Computed values

Ga₂Rb₂SiGe [P6̄m2, No. 187], biaxially strained by +3% in the (0001) plane, cell otherwise fixed
functional: MACE-MPA-0 (machine-learned potential)
remark: without LO-TO splitting
highest phonon wavenumber at q = 0 (without LO–TO splitting): 243 cm^-1

lutetium stannate (Lu₂Sn₂O₇) [C2/m, No. 12]
functional: SCAN+rVV10
formation energy per atom: -2.70 eV per atom

BaAg2HfS4 [I222]
functional: AM05
atomic volume: 24.4 Å^3/atom

Pt₂W [Cmcm, No. 63]
functional: r²SCAN
atomic volume: 15.2 Å^3/atom

Zn₂SrCs₂Se₃S [Cm, No. 8]
functional: PBEsol+D3(BJ)
remark: doubtful: it includes the strain energy of another functional's geometry
formation energy per atom: -1.22 eV per atom

CdPb₃SSe₃ [Imm2, No. 44], biaxially strained by -0.5% in the (001) plane
functional: r2SCAN+rVV10
d_max from Pb to its first coordination shell: 3.026 Å
out-of-plane strain normal to (001): 0.274 %

CdBeSi₂P₄ [I4̄, No. 82]
functional: LDA
hole conductivity effective mass (directional harmonic mean): 0.300 m_e

HgK₂Se [Fm3̄m, No. 225]
functional: PBEsol
remark: without LO-TO splitting
highest phonon wavenumber at q = 0 (without LO–TO splitting): 125 cm^-1

BaZnAgGe2 [I-4m2]
functional: r²SCAN
ρ(300 K): 24.7 μΩ-cm

MgMoRh2 [Cmmm]
functional: HSE06
atomic volume: 14.5 Å^3/atom

Ga2Al5As2Sb5 [R3m]
functional: vdW-DF3-opt2
remark: doubtful: it includes the strain energy of another functional's geometry
formation energy per atom: -0.22 eV per atom

Hg₃Cd₃S₄Te₂ [P3m1, No. 156]
functional: PBEsol+D3(BJ)
remark: doubtful: it includes the strain energy of another functional's geometry
formation energy per atom: -0.33 eV per atom

GaInN₂ [R3̄m, No. 166], biaxially strained by -0.8% in the (101̄0) plane
functional: LAK
strain energy E_s: 1.896 meV per atom
⟨σ_∥⟩ (tension positive): -3.088 GPa

NiMo [Pmma, No. 51], under +6.75% shear between [001] and [100]
functional: optB88-vdW
average DOS within approximately ±0.2 eV of the Fermi level: 0.946 states/eV per atom
mean Fermi velocity ⟨v_F⟩: 3.139 10⁵ m/s
strain energy E_s: 17.64 meV per atom
shear stress: 6.123 GPa

Sn₂HgSe₂Te [P3m1, No. 156]
functional: r2SCAN+SOC
calculated electronic band gap: 0.00 eV

Zn₂Au₂CaBa [P3̄m1, No. 164]
functional: HSE06
average DOS within approximately ±0.2 eV of the Fermi level: 0.485 states/eV per atom

GaIn₃Se₄ [R3m, No. 160]
functional: r2SCAN+D3(BJ)-ATM
average electron effective mass: 0.13 m_e

SnSiGe₂ [Pmc2₁, No. 26]
functional: MACE-MPA-0 (machine-learned potential)
formation energy per atom: 0.06 eV per atom

NbHf₂Sb [P4/mmm, No. 123]
functional: r²SCAN
softest optical mode frequency at q = 0 (negative if unstable): 99.00 cm^-1

aluminum nitride (AlN) [R3m, No. 160]
functional: PBE0+SOC
calculated electronic band gap: 5.83 eV
experimental value: AlN (phase not stated): band gap 6.0 eV (gate dielectric)

AlGa₂PSb₂ [Imm2, No. 44]
functional: r²SCAN
hole conductivity effective mass (directional harmonic mean): 0.140 m_e

Sn₂AsS [R3̄m, No. 166]
functional: BEEF-vdW
atomic volume: 25.3 Å^3/atom

VGeSi [I4mm, No. 107], cell parameters taken from WGeSi
functional: PBEsol
average distance from each atom to its closest neighbor: 2.608 Å
average V-site bond length (10 nearest neighbors): 2.656 Å

WTaCN [Pm, No. 6]
functional: LDA
remark: doubtful: it includes the strain energy of another functional's geometry
formation energy per atom: -0.83 eV per atom

SnNbZr [I4/mmm, No. 139], biaxially strained by +3% in the (110) plane
functional: HSE06
atomic volume: 22.0 Å^3/atom

Sn₃Zn₄GeN₈ [P1, No. 1]
functional: PBEsol+D3
calculated electronic band gap: 0.59 eV

Al₄AgCaGe₂ [R3̄m, No. 166]
functional: HSE06
remark: without LO-TO splitting
highest phonon wavenumber at q = 0 (without LO–TO splitting): 308 cm^-1

GaIn₃ScN₅ [R3m, No. 160]
functional: DD-r2SCANH
calculated electronic band gap: 1.59 eV

Al₃Ga₂InSb₆ [P3m1, No. 156]
functional: PET-MAD-S 1.6+D3(BJ) (machine-learned potential)
bulk elastic modulus: 50 GPa

InAuLi₂Cl₆ [R3, No. 146]
functional: PBEsol
softest optical mode frequency at q = 0 (negative if unstable): 44.76 cm^-1
average electronic part of the relative permittivity: 3.831
n_∞ (orientational average): 1.957

HfCu₂Rb₂S₄ [C222, No. 21], +3% [001] uniaxial strain, lateral dimensions fixed
functional: PBEsol
strain energy E_s: 5.060 meV per atom
uniaxial stress (+ tensile, − compressive): 2.240 GPa

NbRh3 [Pm-3m]
functional: HSEsol
average DOS within approximately ±0.4 eV of the Fermi level: 0.385 states/eV per atom